DFT-r2SCAN run on TaNi2B4 (Immm) finished: optical absorption per unit volume of a small spherical particle in water between 400 and 700 nm = 14 μm²/μm³, optical absorption per unit volume of a small spherical particle in water between 700 and 1350 nm = 4.6 μm²/μm³